Calculated properties

Task: estimate the HSE06 hybrid DFT result for the (11-20) surface of Ga1 N2 Ni1 Ti4 [P-6m2] (4.4 Å thin film).
Answer: density of states within about 0.2 eV of the Fermi level 0.353 states/eV per atom